{"formula": "orthorhombic Pt₂Al", "sg": "Pmma", "case": "under biaxial strain of -2% in the (100) plane", "xc": "DFT (r2SCAN)", "N(E) within ~0.4 eV of EF [states/eV per atom]": 0.232, "energy relative to the unstrained structure [meV per atom]": 14.73, "average in-plane normal stress (+ tensile, − compressive) [GPa]": -8.144}
{"formula": "rhombohedral Sc₃S₂", "sg": "R3̄m", "case": "under biaxial strain of -3% in the (101̄0) plane", "xc": "DFT (r2SCAN)", "remark": "doubtful: the average over energy may be far from the value at the Fermi level itself, and can even change the other way", "N(E) within ~0.2 eV of EF [states/eV per atom]": 0.842}